Simulation summary

Compound  Space group  System  Theory  Average lattice thermal conductivity at 300 K (BTE, r2SCAN) with the atomic mass of one element changed [W/m·K]  Lattice thermal conductivity along the most conductive direction at 300 K (BTE, r2SCAN, atomic mass of one element changed) [W/m·K]  Smallest principal component of the lattice thermal conductivity tensor at 300 K from the Boltzmann transport equation with r²SCAN and a modified mass for one element [W/m·K]  Ratio of maximum to minimum directional lattice thermal conductivity at 300 K from the Boltzmann transport equation with r2SCAN and an altered atomic mass for one element  Direction-averaged κ_L at 300 K without isotope scattering (r2SCAN phonon BTE, modified atomic mass for one element) [W/m·K]  r²SCAN BTE mode-averaged phonon linewidth normalized by frequency at 300 K with mass substitution on one element [%]
CsNa2P  Pmmn  temperature: 300, mass of: Cs, mass: 23.0  Boltzmann equation in r²SCAN, with Cs's mass set to 23  1.41  2.10  0.84  2.50  1.41  4.52